DFT results

According to DFT-PBE, monoclinic Ge3Sn3N8 (Pm) has a calculated smallest direct gap of 0.484 eV. According to PBEsol+U, orthorhombic ZrTi3O8 (C222) (uniaxially strained by +1.5% along [010], zero transverse strain) has a calculated smallest direct gap of 2.612 eV. According to DFT (LDA), P-AuBr (biaxial ε∥ = -0.8%, (001) plane) has a calculated smallest direct gap of 1.314 eV. According to GLLB-SC, rhombohedral Al2CS (R3m) (uniaxial [11-20] strain of +1%) has a calculated smallest direct gap of 2.829 eV. According to LAK, cubic KNbO3 (under biaxial strain of +2.25% in the (001) plane, other dimensions fixed) has a calculated smallest direct gap of 2.451 eV. According to DFT-PBE, cubic Ba2SbTaO6 (Fm-3m) (under 5 GPa pressure) has a calculated smallest direct gap of 1.618 eV. At the LDA (VWN) level, SnO2 (P42/mnm) (on the lattice of TiO2) shows a calculated smallest direct gap of 3.176 eV. In experiments on unstrained SnO2 (rutile, P42/mnm), the band gap is 3.7 eV. According to DFT-PBE, KInS2 (R-3m) (-0.75% biaxial strain in the (0001) plane) has a calculated smallest direct gap of 2.266 eV. At the DFT-HSE06 level, tetragonal PbBaZr2O6 (P4/mmm) (uniaxial [100] strain of -2%) shows a calculated smallest direct gap of 4.701 eV. According to DFT-PBE, hexagonal Li8GeO6 (P63cm) has a calculated smallest direct gap of 3.986 eV. According to AM05, monoclinic GeSi3C4 (Cm) (+1.5% shear deformation between [001] and [010]) has a calculated smallest direct gap of 2.670 eV. At the HSE06@PBE level, orthorhombic Pb2OFCl (Cmme) shows a calculated smallest direct gap of 3.715 eV. At the PBE+D3(BJ) level, cuprite Cu2O (under biaxial strain of +3% in the (111) plane, other dimensions fixed) shows a calculated smallest direct gap of 0.355 eV. In experiments on unstrained Cu2O (Pn-3m), the band gap is 2.17 eV. According to rev-vdW-DF2, trigonal CdZnTe2 (P3m1) (uniaxial [11-20] strain of -2%) has a calculated smallest direct gap of 0.389 eV. According to HSE06@PBE, a sheet of MgCdCl4 (+2% uniaxial strain in its plane, at right angles to a shortest lattice vector) has a calculated smallest direct gap of 5.809 eV. According to DFT (LDA), hexagonal GeC (P63/mmc) has a calculated smallest direct gap of 1.318 eV.